Mo<sub>2</sub>AuC (#160) was studied in PET-OMAD-S (machine-learned potential), where its Voigt–Reuss–Hill shear modulus equals 84.65 GPa, its Hill-averaged Young's modulus equals 225.4 GPa, its C<sub>11</sub> equals 334.3 GPa, its C<sub>12</sub> equals 151.9 GPa, its C<sub>13</sub> equals 173.6 GPa and its C<sub>33</sub> equals 339.5 GPa. Within PET-OMAD-S (machine-learned potential), HfAgGa<sub>2</sub> (#123) is found to have a ΔH<sub>f</sub> of -0.34 eV per atom.